At the rMGGAC level, HHgOF [Pnma] shows a computed smallest direct gap of 1.185 eV. At the r2SCAN level, BaCu2GeS3Se [P1] (+2% biaxial strain in the (100) plane, other dimensions held) shows a mean distance to the nearest neighbour of 2.405 Å, a shortest distance from S to its first shell of neighbours of 2.245 Å and a longest distance from S to its first shell of neighbours of 2.474 Å. According to HSE06, LaInAlGe2 [P3m1] has a bulk modulus of 67 GPa. According to PBEsol, Cd3HgSb4P4 [R3m] has a highest zone-centre vibration of the computed cell of 257.6 cm⁻¹. At the rSCAN level, CdAlSbSe [R3m] shows a computed band gap of 0.9 eV. At the r2SCAN level, Mg4CdO5 [I4/m] shows a lowest optical phonon at the zone centre (negative if imaginary) of 172.2 cm⁻¹, a mean lattice thermal conductivity at 300 K of 9.084 W/(m K), a lattice thermal conductivity across the c axis at 300 K of 8.644 W/(m K), a lattice thermal conductivity along the c axis at 300 K of 9.965 W/(m K) and a mean lattice thermal conductivity at 300 K with a single isotope of each element of 9.249 W/(m K). According to RPA@r²SCAN, YSbO2S [P3m1] has a formation energy of -2.2 eV/atom. At the PBEsol level, HfCuIn [P63mc] shows a density of states within about 0.2 eV of the Fermi level of 0.270 states/eV per atom. At the MS-PBEl level, Na2YScS4 [P-3m1] shows a formation energy of -1.9 eV/atom. At the HSE06+BSE level, CuAlSeS [Pm] shows a binding energy of the lowest direct exciton of 0.553 eV, an energy of the lowest bright exciton of 3.693 eV and a refractive index at 589 nm with excitons of 2.362. According to MACE-MPA-0 (machine-learned potential), Li5Ni [P-62m] has an elastic constant C44 of 10.84 GPa, a Poisson's ratio (Hill average) of 0.350, a longitudinal speed of sound in a polycrystal of 4.847 km/s, a transverse speed of sound in a polycrystal of 2.329 km/s and an elastic Debye temperature of 310.8 K. According to PET-OMAD-S (machine-learned potential), ScAl5N6 [P3m1] ((0001) in-plane biaxial strain of +3%) has a volume of 11 Å³/atom. According to PBEsol, BaCaAg2Te2F2 [P4mm] (pressure: 3 GPa) has a lowest optical phonon at the zone centre (negative if imaginary) of 57.75 cm⁻¹, a mean electronic relative permittivity of 6.979 and a long-wavelength refractive index (mean over directions) of 2.642. At the PET-MAD-S 1.6 (machine-learned potential) level, RuCuIn [P4/nmm] (remark: without LO-TO splitting) shows a highest zone-center phonon of 256 cm-1. At the optB86b-vdW level, WV2C2 [R-3m] shows a formation energy of -0.3 eV/atom. According to HSE06, SrCaNi2Si2 [P4mm] has a density of states within about 0.4 eV of the Fermi level of 0.515 states/eV per atom and a highest zone-centre vibration of the computed cell of 317.4 cm⁻¹. According to HSE06, Sc3Ag2 [P-3m1] has a computed band gap of 0.0 eV. At the PBEsol level, Cs2Pb2I3Cl2Br [Amm2] shows an electron effective mass of 0.18 m_e. At the r2SCAN level, Mg6Hf2ZrIn3 [C2/m] (pressure: 6 GPa) shows a longest distance from Hf to its first shell of neighbours of 3.049 Å and a change in volume of -6.959 %. According to PBEsol, BaCaCO3F2 [P63/mmc] (remark: without LO-TO splitting) has a highest zone-center phonon of 1461 cm-1. At the evGW0@r²SCAN level, NaMg4PAs2 [P4/mmm] shows a computed smallest direct gap of 1.973 eV. According to PBEsol+SOC, NbPt3 [Pm-3m] ((001) in-plane biaxial strain of +1%) has a computed band gap of 0.0 eV. At the GAM level, LaAgHgGa2 [F222] shows a volume of 23 Å³/atom. At the r2SCAN level, BaCaNi [P21/m] (under uniaxial strain of +2% in the [100] direction) shows a lattice constant a of 6.249 Å, a lattice constant b of 4.166 Å, a lattice constant c of 8.343 Å, a density of 3.670 g/cm³, a mean distance to the nearest neighbour of 2.811 Å and a shortest distance from Ni to its first shell of neighbours of 2.413 Å. According to PET-OMat-S (machine-learned potential), IrAuSn4 [P4/mmm] has a formation energy of -0.2 eV/atom. According to HSE06, Lu2HfIr3Co3In3 [Imm2] (remark: not the ground state) has a volume of 17 Å³/atom. At the LC-ωPBE level, Pb3Zn2S2Se3 [R3m] shows a computed smallest direct gap of 5.351 eV. According to r2SCAN, CdPb4Te5 [I4/mmm] (remark: without LO-TO splitting) has a highest zone-center phonon of 127 cm-1. According to LAK, Y2AsN [P4/mmm] has a volume of 21 Å³/atom. According to PET-OMat-S (machine-learned potential), Ni6Zn2N [Fm-3m] has a bulk modulus of 176 GPa. According to PBEsol, MgCd2HgTe4 [P-42m] has a volume of 34 Å³/atom. At the PBEsol+D3(BJ) level, AgSnGaF6 [P3] (+1.5% biaxial strain in the (0001) plane) (remark: doubtful: this method may have relaxed the cell to another structure than the given one) shows an energy relative to the unstrained cell of 1.675 meV/atom and a mean in-plane stress, positive in tension of 1.340 GPa.